Simulation summary

- ilmenite-type ZnSnO3, +1% (0001) biaxial strain: rigid-ion Morse (force field) energy difference ΔE with respect to the unstrained lattice 2.413 meV atom⁻¹, mean in-plane stress σ∥ (positive = tensile) 3.402 GPa